| compound | symmetry | system | functional | remark | relaxed work of separation (both faces together, in the 1×1 cell) [J/m²] |
|---|---|---|---|---|---|
| cubic SiC | F-43m | decohesion between adjacent (110) planes, cleaved between atomic layers 1.54 Å apart, each surface terminated by both Si and C | HSE06 on r2SCAN geometries | not checked against measurements | 6.44 |